* Pca2₁ Hf0.5Zr0.5O2:N (3.12% anion-site substitution, 1.56% of O sites vacant for charge compensation), film orientation (001), biaxial strain -2%, one Hf16Zr16O61N2 SQS, switching path: uniform, via tetragonal: r2SCAN+rVV10 V_TS per cation 32.66 Å³, computed band gap (at the transition state) 3.88 eV
* elementary step Al(CH3)3* → Al(CH3)2* + CH3* over the Al termination of RuAl(100) in the presence of preadsorbed ruthenium (22.3 atoms/nm²), in-plane cell area 1.07 nm²: harmonic transition-state theory on r2SCAN+rVV10//rev-vdW-DF2 (remark: the same calculation in rev-vdW-DF2 missed its lab check on clean surfaces' barriers; the program warned about an electronic state; an adsorbed state may be short-lived; the surface itself rearranges; the layer rearranges into a lower form than its reference; the layer has a lower arrangement that the search missed; the layer is metastable; no saddle was found on the path) log10 of the site-normalized backward rate constant in s⁻¹ at unit coverages, 300 °C 9.5
* zinc-blende indium phosphide, vacancy–nitrogen defect pair (VIn–NP), charge -2, spin 1/2, about Cs symmetry, nucleus: In with 4 P at 2.55 to 2.58 Å, 2.56 Å from the atom with the most spin, mean of 2 alike: HSE06 (remark: the isotropic part lacks core polarization) ¹¹⁵In hyperfine A-tensor eigenvalue with the smallest absolute value -86.6 MHz, intermediate-magnitude principal value of the ¹¹⁵In hyperfine tensor -90.2 MHz, A(¹¹⁵In) principal value (largest in magnitude) -95.7 MHz
* sinoite (disilicon dinitride oxide), phosphorus–phosphorus defect pair (PSi–PSi), charge +1, spin 1/2, about C1 symmetry, nucleus: P with 3 N at 1.66 to 1.67 Å, part of the defect and with the most spin: r2SCAN on HSE06 geometries (remark: this charge is never the stable one) spin-up minus spin-down electron count in the atom's Voronoi cell 0.470 electrons
* amorphous Si3N4 with 4.3 F and 4.3 NH per nm², O atom (bonded to H and C, and to Si of the surface; donating an H bond to N) of intact adsorbed MeOH, coverage 0.86 per nm²: HSE06 ΔSCF on r2SCAN+rVV10 geometries (remark: not checked against measurements; one small patch, and a learned potential made the glass; the surface is metastable, as it has a lower form) O 1s core-level shift relative to O bonded to H and C in gas-phase methanol -0.17 eV
* trinickel silicide (Pm-3m), vacancy-mediated iridium diffusion, on the Ni sublattice, in a pair with one Ni vacancy: PBEsol on r2SCAN geometries (remark: the same calculation in r2SCAN missed its lab check) activation energy of diffusion at a fixed vacancy concentration 1.21 eV
* vacant O site near the boundary between non-crystalline HfO2 and non-crystalline Al2O3, layer: amorphous Al2O3, distance from interface 1: 1.9 Å, bonded atoms: 3 Al: HSE06 (remark: one site in one model; not converged with the cell's size; a lower structure may be missing; this method missed its lab check) E_t − E_v (+2/0), a-HfO2 3.89 eV, separation between the amorphous HfO2 conduction-band edge and the +2/0 trap level, E_C − E_t 1.67 eV, E_t − E_v (+2/0), a-Al2O3 3.96 eV, separation between the amorphous Al2O3 conduction-band edge and the +2/0 trap level, E_C − E_t 1.47 eV
* CH2CCH* → CH2C* + CH* on Pt(111): optB88-vdW//rev-vdW-DF2 (remark: not checked against measurements) energy change of the surface reaction, each species adsorbed on its own -0.55 eV